{"compound": "Zn2VO(PO4)2", "space_group": "I4cm, #108", "method": "r2SCAN+U", "Zn-site V_zz [×10²¹ V/m²]": -2.13, "Zn quadrupolar asymmetry parameter η_Q": 0.40, "magnitude of C_Q(Zn) [MHz]": 6.28, "position of the highest-frequency peak in the zinc NQR spectrum [MHz]": 1.83, "V-site V_zz [×10²¹ V/m²]": 6.78, "V quadrupolar asymmetry parameter η_Q": 0.00}
{"compound": "RbY(SO4)2", "space_group": "P-3", "method": "DFT-r2SCAN", "energy spacing of the two uppermost valence bands [eV]": 0.00}
{"compound": "Rh3InSnS2", "space_group": "R-3m, #166", "method": "DFT-r2SCAN", "average QTAIM charge of Rh [e]": -0.17, "average QTAIM charge of In [e]": 0.87, "average QTAIM charge of Sn [e]": 0.86, "average QTAIM charge of S [e]": -0.60}
{"compound": "ordered SrMg0.25Zn0.75", "space_group": "Pmm2, #25", "method": "DFT-r2SCAN", "average QTAIM charge of Sr [e]": 1.21, "average QTAIM charge of Mg [e]": -0.32, "average QTAIM charge of Zn [e]": -1.51}
{"compound": "C36H20N10O10Pb2", "space_group": "P-1, #2", "method": "DFT-HSE06", "theoretical electronic band gap [eV]": 3.63}
{"compound": "RhOF", "space_group": "P21, #4", "method": "DFT-r2SCAN", "c-axis electron effective mass [mₑ]": 1.4, "electron effective mass along b [mₑ]": 2.5, "effective electron mass along a* [mₑ]": 6.2}
{"compound": "Sc8Ru2Ga", "space_group": "Imm2", "method": "DFT-r2SCAN", "shear modulus [GPa]": 28.3, "modulus of elasticity in tension [GPa]": 76.3, "Poisson's ratio (μ)": 0.35, "D_calc [g/cm³]": 4.62, "bulk modulus (K) [GPa]": 84.0, "universal anisotropy": 0.96}
{"compound": "monoclinic BaBiO3", "space_group": "C2/m, #12", "method": "DFT-r2SCAN", "shear modulus [GPa]": 46.3, "modulus of elasticity in tension [GPa]": 123, "Poisson's ratio (μ)": 0.33, "D_calc [g/cm³]": 7.90, "bulk modulus (K) [GPa]": 118, "universal anisotropy": 0.49, "experiment": "bulk modulus 157 GPa (high-pressure X-ray diffraction); BaBiO3 (orthorhombic): density 7.88 g/cm³"}